Simulation summary

Task: estimate the PBEsol on r2SCAN+rVV10 geometries result for a free-standing (011) slab of polar orthorhombic (Pca21) Hf0.5Zr0.5O2 with 8 cation layers (3 H2O adsorbed for every 37 Å² of each face, alternately stacked Hf and Zr planes, polar direction parallel to c) (remark: not checked against measurements; sensitive to the arrangement of H).
Answer: vacuum level step across the film (positive-polarization side minus negative-polarization side) -2.08 eV

Task: estimate the HSE06 on r2SCAN+rVV10 geometries result for a free-standing (011) slab of polar orthorhombic (Pca21) HfO2 with 8 cation layers (polar axis along c, under +1.5% biaxial strain, 1 OH⁻ adsorbed on the positive surface and 1 H⁺ on the negative surface per 38 Å² cell) (remark: not checked against measurements; sensitive to the arrangement of H).
Answer: vacuum level step across the film (positive-polarization side minus negative-polarization side) 1.75 eV and ΔIP vs. bare film (bulk VBM reference, mean of both surfaces) 0.53 eV